Crystal & Space group & Functional & Remark & Result \\
\hline
Np3P4 & I-43d & r2SCAN meta-GGA & - & μ_0M_s 0.73 T \\
vanadinite (Pb5V3O12Cl) & - & r2SCAN shifted to the HSE06 gap & - & lowest photon energy with direct absorption coefficient α_dir ≥ 1 μm⁻¹ 4.16 eV; calculated absorption onset energy minus bandgap 0.27 eV; lowest photon energy with direct absorption coefficient α_dir ≥ 10 μm⁻¹ 4.24 eV; optical absorption coefficient for vertical transitions at a wavelength of 589 nm 0.00 per μm; ideal PCE at 0.5 μm absorber thickness (direct transitions only) 0.0 % \\
LaPt4Al6 & P-6m2 & r2SCAN meta-GGA & - & mean Bader basin volume V_Bader of La 20.8 Å^3; mean Bader basin volume V_Bader of Pt 31.4 Å^3; mean Bader basin volume V_Bader of Al 6.8 Å^3 \\
Ge2 La1 Ni1 Pd1 & P4/nmm & r2SCAN meta-GGA & - & formation energy from the elements -0.81 eV atom⁻¹ \\
Ga1 Pd1 Si2 Sr1 & I-4m2 & r2SCAN meta-GGA & - & mean interband ε″ (800–2500 nm) 21 \\
Ag2 Au1 Zn2 & Immm & r2SCAN meta-GGA & - & Ag 4d PDOS per atom integrated over occupied states 9.9; occupied Ag 4d band centre relative to EF -5.10 eV; Au 5d PDOS per atom integrated over occupied states 9.8; occupied Au 5d band centre relative to EF -4.80 eV; Zn 3d PDOS per atom integrated over occupied states 10; occupied Zn 3d band centre relative to EF -7.85 eV \\
Ba2 Ca1 Ir3 O12 & C2/m & r2SCAN meta-GGA & - & Fermi-level density of states 0.21 per eV per atom \\
Cr1 K1 Se2 & R-3m & r2SCAN meta-GGA & - & avg. Bader charge (K) 0.78 e; avg. Bader charge (Cr) 1.29 e; avg. Bader charge (Se) -1.04 e \\
Pt1 Rh1 Ta1 & Imm2 & r2SCAN meta-GGA & - & plasma energy ħω_p 5.40 eV; root-mean-square Fermi velocity 5.32 ×10⁵ m/s; interconnect figure of merit ρλ 9.74 ×10⁻¹⁶ Ω m²; smallest principal plasma frequency 4.16 eV; maximum Drude plasma frequency 6.89 eV; ρ0λ along the best axis 6.36 ×10⁻¹⁶ Ω m² \\
Au6 Ba2 Sr1 & P6/mmm & r2SCAN meta-GGA & metallic, and in good metals electrons carry most of the heat & bulk/shear modulus ratio 2.98; P-wave velocity VP 2.71 km/s; S-wave velocity VS 1.31 km/s; mean sound speed 1.47 km/s; Debye temperature θD 145 K; minimum lattice contribution to the thermal conductivity 0.33 W/(m·K) \\
Ag6 Ga4 Sr1 & P-6m2 & r2SCAN meta-GGA & - & average volume per atom 19.1 Å3/atom \\
C14H16N4O3 & P-1 & r2SCAN+rVV10 & - & effective hole mass 10° away from the [111] direction 10 m₀; effective hole mass 11° away from the [1−11] direction 25 m₀ \\
perovskite PbRuO3 & Pnma & r2SCAN meta-GGA & - & dNN(Ru–O) 2.00 Å; dNN(Pb–O) 2.51 Å \\
Y2Pd3Ge4 & Cmce & r2SCAN meta-GGA & - & avg. Bader charge (Y) 1.66 e; avg. Bader charge (Pd) -0.68 e; avg. Bader charge (Ge) -0.32 e \\
Bi3 Ca3 Pt2 & Cmcm & r2SCAN+rVV10 & - & Im ε_inter at ħω = 3 eV 12; Im ε_inter at ħω = 5 eV 8.1 \\
Bi1 Br6 Rb1 Tl2 & R3 & r2SCAN+rVV10 & - & mean Bader basin volume V_Bader of Rb 28.1 Å^3; mean Bader basin volume V_Bader of Tl 34.9 Å^3; mean Bader basin volume V_Bader of Bi 22.2 Å^3; mean Bader basin volume V_Bader of Br 41.8 Å^3 \\